Computed values

Compound  Case  Functional  Remark  Result
model Ru native oxide: disordered RuO2 overlayer on Ru(0001), 3.8 OH per nm²  reaction [C4H9S]* + Ru(EtCp)2 → EtCp* + [C4H9S]Ru(EtCp) (Ru(EtCp)2 = bis(ethylcyclopentadienyl)ruthenium) at a full inhibitor layer of butanethiol (bound by BuSH + OH* → C4H9S* + H2O; 3.8 per nm²), less one molecule per cell,, in-plane cell area 1.57 nm², pressure of the gas 10 Pa  transition-state theory on optB88-vdW//r2SCAN+rVV10  not checked against measurements; from a constrained structure, not a true saddle; its electronic state is in doubt; one patch of a glass that a learned potential made; the reference layer relaxed to a lower form; with estimated vibrations  log₁₀ of the net reaction rate per surface site (s⁻¹) at 150 °C, side reactions ignored -32.8; log₁₀ of the net reaction rate per surface site (s⁻¹) at 250 °C, side reactions ignored -25.7; log₁₀ of the net reaction rate per surface site (s⁻¹) at 350 °C, side reactions ignored -20.9
clean (100)-oriented TiN surface  Mo(CO)6 adsorbed on a full inhibitor layer of acetic acid (bound by AcOH → C2H3O2* + ½ H2; 5.6 per nm²), in-plane cell area 1.78 nm²  transition-state theory on r2SCAN+rVV10  not checked against measurements; with estimated vibrations  Arrhenius activation energy of molecular desorption at 250 °C 0.39 eV; log10 of the attempt frequency for molecular desorption in s⁻¹ at 250 °C 16.4; log10 of the molecular desorption rate constant in s⁻¹ at 150 °C 11.8; log10 of the molecular desorption rate constant in s⁻¹ at 250 °C 12.7